Simulation summary

compound	symmetry	case	functional	total magnetic moment per atom [Bohr magnetons per atom]
Ni7Sn	Fm-3m, #225	under an applied pressure of 3 GPa	SOGGA	0.31
Fe3AlGe2	P6/mmm, #191	ferromagnetic	WC	0.69